We ran HISS on Sc4Au3Tl (R-3m) (at 3 GPa) and found that its density of states within about 0.2 eV of the Fermi level is 0.450 states/eV per atom.